DFT results

Formula  Symmetry  System  Functional  Remark  Result
Hf5CrN6  No. 10  neutral native N interstitial (N_{i}), supercell of 24 atoms  GGA-PBEsol  doubtful: the result may have an error that comes from the set-up or the analysis  largest on-site spin moment 1.441 μ_B
(100)-oriented Ca3Ag2Zn surface  No. 65  5.1 Å thick layer  GGA-PBEsol  -  density of states N(E) averaged over approximately EF ± 0.2 eV 0.937 states/eV per atom
(11-20)-oriented Nb4AgSnC2 surface  No. 187  7.9 Å thick layer  LDA  -  E_vac − EF 4.07 eV
Rb2TeCl2Br4  No. 87  -  HSE  -  calculated smallest valence-to-conduction band gap at the same k-point 3.100 eV
D022 TiAl3  I4/mmm  Li substituting for Al (site 1 of 2), 1 in 27  GGA-PBEsol  -  density of states N(E) averaged over approximately EF ± 0.4 eV 0.526 states/eV per atom
(10-10)-oriented BaPdAg2Ga4 surface  No. 166  6.3 Å thick layer  r²SCAN  -  E_vac − EF 3.70 eV
Be2La2O5  No. 15  P replacing O (PO) (site 3 of 4), substitution level 1/20  GGA-PBEsol  -  total spin magnetic moment of the cell 1 μ_B; largest on-site spin moment 0.301 μ_B
(010)-oriented LaZnAl surface  No. 62  9.3 Å thick layer  r²SCAN  -  density of states N(E) averaged over approximately EF ± 0.2 eV 0.535 states/eV per atom